Simulation summary

Calculations on orthorhombic MgLu3Rh3Cu2 [Amm2] with PET-OMAD-S (machine-learned potential) yield a θD^el of 238.1 K. Calculations on orthorhombic SiGe2 [C222_1] with r2SCAN yield a θD^el of 427.6 K. Calculations on Ti6NbBi [Amm2] with PBEsol yield a θD^el of 305.3 K. Calculations on orthorhombic ordered ZrTe0.25Se0.75 [Pmm2] with SevenNet-0 (machine-learned potential) yield a θD^el of 305.2 K. Calculations on cubic ordered Sc0.25Al0.75N [P-43m] with optB86b-vdW yield a θD^el of 732.4 K. Calculations on monoclinic Mo2Cr3C2 [C2/m] with PBEsol yield a θD^el of 659.5 K. With PET-MAD-S 1.6 (machine-learned potential), we obtain for tetragonal CuCdHgAlS4 [I-4] a θD^el of 255.3 K. Calculations on rhombohedral K4ZnAsP [R3m] with MACE-MPA-0 (machine-learned potential) yield a θD^el of 189.9 K.